First-principles data

[r2SCAN+U] MgMnF6 in R-3: volumetric mass density = 3.43 g/cc; vs experiment: density 3.39 g/cm³ (LiSbF6 type, X-ray density)
[DFT-PBE] Nb₂BS₂ in #166: volumetric mass density = 5.21 g/cc, signed distance to the hull of all other phases (positive above) = 235 meV atom⁻¹, cohesive energy (E_coh) = 6.07 eV atom⁻¹, density of states at the Fermi level = 0.57 per eV per atom
[DFT (r2SCAN)] intermetallic PdPt₈Pb in #139: volumetric mass density = 19.48 g/cc, signed distance to the hull of all other phases (positive above) = 22 meV atom⁻¹, cohesive energy (E_coh) = 5.30 eV atom⁻¹, density of states at the Fermi level = 1.09 per eV per atom
[DFT (r2SCAN)] scandium vanadium oxide ScVO₄ in #63: volumetric mass density = 3.40 g/cc, signed distance to the hull of all other phases (positive above) = 13 meV atom⁻¹, cohesive energy (E_coh) = 6.47 eV atom⁻¹; vs experiment: ScVO4 (I41/amd): density 3600 kg/m³
[DFT (r2SCAN)] Ca4LaMg4In in P4/m: volumetric mass density = 2.77 g/cc, cohesive energy (E_coh) = 2.35 eV atom⁻¹, density of states at the Fermi level = 0.707 per eV per atom
[r2SCAN+U] scandium chromium vanadium oxide ScCrVO₇ in #1: volumetric mass density = 2.95 g/cc, signed distance to the hull of all other phases (positive above) = 15 meV atom⁻¹
[DFT (r2SCAN)] lithium gadolinium silicide LiGdSi in #189: volumetric mass density = 5.15 g/cc, signed distance to the hull of all other phases (positive above) = -46 meV atom⁻¹, cohesive energy (E_coh) = 4.04 eV atom⁻¹, density of states at the Fermi level = 0.06 per eV per atom
[DFT (r2SCAN)] manganese vanadium oxide MnV₂O₆ in #5: volumetric mass density = 2.04 g/cc, signed distance to the hull of all other phases (positive above) = 76 meV atom⁻¹, cohesive energy (E_coh) = 5.68 eV atom⁻¹
[DFT (r2SCAN)] Nb₂BN in #63: volumetric mass density = 7.92 g/cc, signed distance to the hull of all other phases (positive above) = 30 meV atom⁻¹, cohesive energy (E_coh) = 7.02 eV atom⁻¹, density of states at the Fermi level = 0.26 per eV per atom; vs experiment: density 7.85 g/cm³ (orthorhombic, powder, X-ray density, nitrogen-deficient Nb2BN(1-x), X-ray diffraction)
[DFT (r2SCAN)] lithium iridium germanide LiIrGe in #62, non-spin-polarized: volumetric mass density = 9.53 g/cc, cohesive energy (E_coh) = 4.68 eV atom⁻¹, density of states at the Fermi level = 0.31 per eV per atom
[PBE+U] manganese chromium oxide MnCrO₄ in #63: volumetric mass density = 3.48 g/cc
[DFT (r2SCAN)] sodium manganese actinium oxide NaMn₂AcO₆ in #225: volumetric mass density = 6.95 g/cc, cohesive energy (E_coh) = 5.27 eV atom⁻¹
[DFT-PBE] Eu₃Li₃SbAs₂ in #189: volumetric mass density = 5.87 g/cc, signed distance to the hull of all other phases (positive above) = 1 meV atom⁻¹, cohesive energy (E_coh) = 3.16 eV atom⁻¹, density of states at the Fermi level = 0.15 per eV per atom
[DFT (r2SCAN)] uranium platinum phosphide U₃PtP₃ in #160: volumetric mass density = 10.97 g/cc, signed distance to the hull of all other phases (positive above) = 33 meV atom⁻¹, cohesive energy (E_coh) = 5.83 eV atom⁻¹, density of states at the Fermi level = 0.87 per eV per atom
[r2SCAN+rVV10] beta-CrHgO₄: volumetric mass density = 6.02 g/cc, signed distance to the hull of all other phases (positive above) = 11 meV atom⁻¹, cohesive energy (E_coh) = 3.99 eV atom⁻¹; vs experiment: CrHgO4 (monoclinic): density 6.06 g/cm³ (298 K)
[DFT (r2SCAN)] intermetallic Ca₂ZrAu₃Sn₃ in #44: volumetric mass density = 8.39 g/cc, signed distance to the hull of all other phases (positive above) = -1 meV atom⁻¹, cohesive energy (E_coh) = 4.04 eV atom⁻¹, density of states at the Fermi level = 0.38 per eV per atom